We ran r2SCAN on an O atom (bonded to 2 In and 2 Zn; 3.24 Å from the defect) at interstitial H (charge +1; as a hydroxyl; nearest metals Zn at 2.3 Å, Zn at 2.5 Å, In at 2.7 Å, Zn at 2.7 Å and In at 2.9 Å) in non-crystalline In-Zn oxide of metal composition In:Zn = 1:1 (remark: not checked against measurements; a learned potential made the glass; includes a lasting rearrangement of the glass; without the cell's charged background, about 0.2 eV higher per unit of positive charge; with the core hole its sign may differ) and found that its initial-state O 1s binding-energy shift (relative to its element's mean in the defect-free film) is 0.20 eV and its initial-state O 1s binding-energy shift (relative to the same atom without the defect) is -0.13 eV.

We ran HSE06 on r2SCAN geometries on an O atom (bonded to 3 In; 3.37 Å from the defect) at an O vacancy holding one H (charge +1; as H on metal; the missing O was bonded to 4 In; nearest metals In at 2.2 Å, In at 2.2 Å, In at 2.4 Å, In at 2.6 Å and In at 3.6 Å) in In2O3 in the amorphous phase (remark: such values missed their lab check; a learned potential made the glass; includes a lasting rearrangement of the glass) and found that its quadrupole coupling C_Q of ¹⁷O is 3.42 MHz.

When gaseous SnCpCl3⁻ (doublet, anion of: trichloro(cyclopentadienyl)tin) is calculated with ωB97X-D3(BJ), the lowest Hirshfeld spin population on one Cl atom is 0.04 and the highest Hirshfeld spin population on one Cl atom is 0.20.

When the gas-phase dissociation AlMe(NEtMe)⁺ → Al(NEtMe)⁺ + CH3 is calculated with ωB97M-V//ωB97X-D3(BJ) (remark: not checked against measurements), the dissociation energy at 0 K is 3.43 eV.

When a Si atom (bonded to 4 Si at 2.34 to 2.35 Å; 2.7 Å from the defect's centre; 7.2 Å into the Si from the Si/SiO2 interface at the channel's lower face) at interstitial H (charge -1; 7.4 Å into the Si from the Si/SiO2 interface at the channel's lower face) in a stack of HfO2/SiO2 bilayer on (001) silicon is calculated with r2SCAN ΔSCF on HSE06 geometries (remark: atoms' shifts narrowly missed their lab check; one small model of the interface; the frozen core made Si's shifts 12% too large in test molecules), the core-level Si 2p binding-energy shift (relative to the mean line inside the Si without the defect) is -0.43 eV.

When the Ir_i defect in 4H-SiC (net spin moment: 0 μB for charge +3, 1 μB for charge +2) is calculated with r2SCAN (remark: one charge is never the lowest (negative U); the carrier changes its orbital on the way; such barriers missed their lab check, and real ones can be far lower), the Marcus capture barrier (electron capture at charge +3) is 1.06 eV, the classical capture barrier from the configuration-coordinate curves (hole capture at charge +2) is 0.07 eV and the Marcus capture barrier (hole capture at charge +2) is 0.16 eV.

We ran scalar-relativistic Hartree-Fock on an isolated neutral As–Sr atom pair (collision: head-on, energy: CM frame, electronic state: lowest found) (remark: not checked against measurements) and found that its distance of closest approach (at 3 eV) is 2.157 Å, its distance of closest approach (at 10 eV) is 1.777 Å, its distance of closest approach (at 30 eV) is 1.449 Å, its distance of closest approach (at 100 eV) is 1.128 Å, its distance of closest approach (at 300 eV) is 0.853 Å and its distance of closest approach (at 1000 eV) is 0.618 Å.

We ran PBE0-D3(BJ) on gaseous SiMe3(NHSiMe3) and found that its dipole moment is 0.47 D, its HOMO energy is -6.80 eV, its computed HOMO-LUMO gap is 6.47 eV, its zero-point energy is 624.8 kJ/mol, its standard entropy at 298 K is 520 J/(mol K) and its harmonic wavenumber of the strongest infrared band is 947 cm-1.

We ran r2SCAN+rVV10 on the reaction Ti(NMe2)4 → Ti(NMe2)3* + NMe2* (dissociative adsorption) on uncovered W(110) surface (surface cell area 1.13 nm²) and found that its Ti-N distance at the transition state (a bond that the reaction breaks) is 2.44 Å and its lower bound on the transition state's imaginary frequency is 123 cm-1.

When an O atom (bonded to 2 Ga and 1 Zn at 1.83 to 2.02 Å) in InGaZnO4 (amorphous, low density, 4.75 g/cm³) (melt-quench model no. 3, without defects) is calculated with r2SCAN with semicore states (remark: such values missed their lab check; a learned potential made the glass), the quadrupole coupling C_Q of ¹⁷O is 5.87 MHz.

When a stack of SiO2 on Si(110) (model 2) (heterointerface 2) is calculated with HISS (remark: one small model of the interface; the same calculation in HSE06 missed its lab check), the valence band offset (VBM of Si less that of amorphous SiO2) is 4.19 eV and the conduction band offset (CBM of amorphous SiO2 less that of Si) is 2.95 eV.

When 5-ML MoS2 with AbA/CaC/AcA/CbC/BcB interlayer registry (stacking notation starts at the bottom, capitals mark anions) is calculated with HSE06-D3(BJ) on r2SCAN+rVV10 geometries (remark: not checked against measurements), the electrostatic potential step (vacuum above minus below) is -1.2 mV and the out-of-plane 2D polarization (positive upward) is -0.011 pC/m.

We ran harmonic transition-state theory on rev-vdW-DF2 on the reaction Co(CO)3(NO)* → Co(CO)3* + NO* on Si-terminated CoSi2(111) precovered with 2.7 O per nm² (1.12 nm² cell) (remark: this method missed its lab check on clean surfaces' barriers; the surface itself rearranges; DFT didn't follow the whole path) and found that its log10 of the forward rate constant in s⁻¹ (200 °C) is 5.1, its log10 of the forward rate constant in s⁻¹ (300 °C) is 6.4, its log10 of the forward rate constant in s⁻¹ (400 °C) is 7.2, its log10 of the backward rate constant in s⁻¹ (300 °C, per site at unit coverages) is -9.0 and its log10 of the reaction probability per collision from the gas (300 °C, if the layer doesn't block it) is -6.5.

When a free-standing (010) film of 6 cation layers cut from antipolar orthorhombic (Pbca) HfO2 (indexed on a 10.0 × 5.2 × 5.0 Å cell, with 2 H2O taken up on each face per 50 Å² cell) is calculated with r2SCAN+rVV10 (remark: not checked against measurements), the mean bond length of O bound to 2 cations (at the surface) is 1.98 Å, the mean Bader charge of O bound to 2 cations (at the surface) is -1.28 e, the mean bond length of O bound to 3 cations (at the surface) is 2.10 Å, the mean Bader charge of O bound to 3 cations (at the surface) is -1.33 e, the mean bond length of OH bound to 2 cations (at the surface) is 2.17 Å and the mean Bader charge of OH bound to 2 cations (at the surface) is -0.67 e.

We ran r2SCAN on r2SCAN+rVV10 geometries on a Mo atom (in ClMoO2; bonded to 2 O and Cl, and to 2 N of the surface) of reacted MoO2Cl2 (split into ClMoO2 (on Al and N) and Cl (on Al)) on bare AlN(10-10) (coverage 1.08 per nm²) (remark: other products may be lower) and found that its Bader charge of Mo (ground state) is 2.45 e.

We ran optB88-vdW//rev-vdW-DF2 on the reaction CH3C(CH3)O* → CH3C(CH2)O* + H* on Ru(0001) (remark: the same calculation in rev-vdW-DF2 missed its lab check) and found that its activation barrier from the adsorbed reactant is 0.41 eV and its energy of the transition state relative to the gas-phase reactant is -0.67 eV.